Computed values

Calculations on hexagonal TiMoN₂ (space group P6₃/mmc) with LDA yield a density of states N(E) averaged over approximately EF ± 0.4 eV of 0.419 states/eV per atom.

With r²SCAN, we obtain for monoclinic Y₄SiPTe₂ (space group P2/m) a density of states N(E) averaged over approximately EF ± 0.4 eV of 0.274 states/eV per atom.

With r²SCAN, we obtain for monoclinic Sc₆Se₅ (space group C2/m) a density of states N(E) averaged over approximately EF ± 0.4 eV of 0.617 states/eV per atom.

Calculations on a neutral H interstitial in Co8Ni (space group I4/mmm) (27-atom cell) with r²SCAN yield a density of states N(E) averaged over approximately EF ± 0.4 eV of 0.808 states/eV per atom, a spin polarization around the Fermi energy of -68.41 %, a net μ_spin per cell of 46.32 Bohr magnetons and a maximum site-projected spin moment of 1.959 Bohr magnetons.

Calculations on a neutral B interstitial defect in trigonal Ba₆GaSb₂ (space group P31m) (periodic cell with 27 atoms) with r²SCAN yield a density of states N(E) averaged over approximately EF ± 0.4 eV of 0.691 states/eV per atom.

With mBEEF, we obtain for Nb substituting for Zr in HfZrSbAs (space group P63mc) (1 in 8) a density of states N(E) averaged over approximately EF ± 0.4 eV of 0.301 states/eV per atom.

With HSE, we obtain for a neutral Ru vacancy in cubic ScNbRuRh (space group F4̄3m) (periodic cell with 32 atoms) a density of states N(E) averaged over approximately EF ± 0.4 eV of 0.637 states/eV per atom.

With GGA-PBEsol, we obtain for a neutral Nb vacancy in ZnNbF6 (space group R-3) (32-atom cell) a density of states N(E) averaged over approximately EF ± 0.4 eV of 0.758 states/eV per atom.

Calculations on cubic Cu₂Sn₃Pb (space group Pn3̄m) with PBEsol+D3 (remark: doubtful) yield a density of states N(E) averaged over approximately EF ± 0.4 eV of 0.536 states/eV per atom.

Calculations on hexagonal Ti₂ZnAl₃ (space group P6₃/mmc) with r²SCAN yield a density of states N(E) averaged over approximately EF ± 0.4 eV of 0.618 states/eV per atom.

With rVV10, we obtain for trigonal NbSnS₃Se (space group P3m1) a density of states N(E) averaged over approximately EF ± 0.4 eV of 0.387 states/eV per atom.

Calculations on trigonal TaNiGa (space group P31m) with SG4 yield a density of states N(E) averaged over approximately EF ± 0.4 eV of 0.575 states/eV per atom.

Calculations on orthorhombic Y₃Pt₂Si₃ (space group Cmcm) with HSE yield a density of states N(E) averaged over approximately EF ± 0.4 eV of 0.246 states/eV per atom.

Calculations on hexagonal V₄InC₂Sb (space group P6̄m2) with LDA yield a density of states N(E) averaged over approximately EF ± 0.4 eV of 0.795 states/eV per atom.

Calculations on a neutral Pd vacancy in monoclinic Sr₃Pd₂As₃ (space group P2₁/m) (periodic cell with 32 atoms) with optB88-vdW yield a density of states N(E) averaged over approximately EF ± 0.4 eV of 0.373 states/eV per atom.

With LDA, we obtain for AlB2-type MgB₂ (space group P6/mmm) a density of states N(E) averaged over approximately EF ± 0.4 eV of 0.226 states/eV per atom.

With GGA-PBEsol, we obtain for monoclinic SnGe₁₁ (space group Cm) a density of states N(E) averaged over approximately EF ± 0.4 eV of 0.058 states/eV per atom.

Calculations on tetragonal HfZrNb₂Si₂ (space group I4mm) with v2-sregTM yield a density of states N(E) averaged over approximately EF ± 0.4 eV of 0.494 states/eV per atom.

With r²SCAN, we obtain for Ba4SbS2 (space group Cmcm) a density of states N(E) averaged over approximately EF ± 0.4 eV of 0.551 states/eV per atom.

Calculations on orthorhombic TaNiSi (space group Pnma) with GGA-PBEsol yield a density of states N(E) averaged over approximately EF ± 0.4 eV of 0.562 states/eV per atom.

With r2SCAN+SOC, we obtain for a Sn-on-Mo substitution in trigonal MoN (space group P3m1) (sublattice concentration 1/18) a density of states N(E) averaged over approximately EF ± 0.4 eV of 0.538 states/eV per atom.

Calculations on cubic Pd₆BiO₈ (space group Fm3̄m) with HSE12s yield a density of states N(E) averaged over approximately EF ± 0.4 eV of 0.179 states/eV per atom.

Calculations on a neutral B interstitial defect in tetragonal Pt₅Pd (space group P4/mmm) (periodic cell with 24 atoms) with LDA (VWN) yield a density of states N(E) averaged over approximately EF ± 0.4 eV of 1.420 states/eV per atom.

Calculations on a Bi-on-Sn substitution in orthorhombic SnGeTe₃ (space group Ima2) (sublattice concentration 1/6) with GGA-PBEsol yield a density of states N(E) averaged over approximately EF ± 0.4 eV of 0.384 states/eV per atom.

With r²SCAN, we obtain for rhombohedral Sc₂InSe (space group R3̄m) a density of states N(E) averaged over approximately EF ± 0.4 eV of 0.476 states/eV per atom.

With r2SCAN-L, we obtain for a neutral La vacancy in cubic SrLaCoH₆ (space group F4̄3m) (periodic cell with 36 atoms) a density of states N(E) averaged over approximately EF ± 0.4 eV of 0.211 states/eV per atom, a spin polarization around the Fermi energy of 42.45 % and a maximum site-projected spin moment of 0.772 Bohr magnetons.

With HSE, we obtain for In3AlAs3P (space group P4/mmm) a density of states N(E) averaged over approximately EF ± 0.4 eV of 0.381 states/eV per atom.

Calculations on orthorhombic Ca₂IrPt₃Al₄ (space group C222) with SOGGA11 yield a density of states N(E) averaged over approximately EF ± 0.4 eV of 0.406 states/eV per atom.

With HSE, we obtain for a Nb-on-Ta substitution (site 3 of 5) in rhombohedral Ta₅Ti₃C₈ (space group R3m) (20% Nb doping) a density of states N(E) averaged over approximately EF ± 0.4 eV of 0.235 states/eV per atom.

With r²SCAN, we obtain for tetragonal Hf₅Fe₂Au (space group I4/mcm) a density of states N(E) averaged over approximately EF ± 0.4 eV of 0.794 states/eV per atom.

Calculations on a neutral In vacancy (next to 2 Sb and 4 Se) in In4SbSe3 (space group I4/mmm) (32-atom cell) with GGA-PBEsol yield a density of states N(E) averaged over approximately EF ± 0.4 eV of 0.301 states/eV per atom.

With OFR2, we obtain for orthorhombic ZrIr₆Al₅ (space group Cmmm) a density of states N(E) averaged over approximately EF ± 0.4 eV of 0.272 states/eV per atom.